Calculations on Cu3In2 (C2/m) with r2SCAN yield a N(E) within ~0.2 eV of E_F of 0.233 states/eV per atom and a ΔE (vs. P-3m1 phase) of 67.87 meV atom⁻¹.

Calculations on LaRhSiP (P4/nmm) with PBEsol yield a N(E) within ~0.2 eV of E_F of 0.414 states/eV per atom, a modulus of rigidity (Hill average) of 58.76 GPa, an isotropic Young's modulus in the Voigt–Reuss–Hill (VRH) scheme of 149.6 GPa, an elastic constant C11 of 195.2 GPa, an elastic constant C12 of 98.38 GPa and an elastic constant C13 of 55.84 GPa.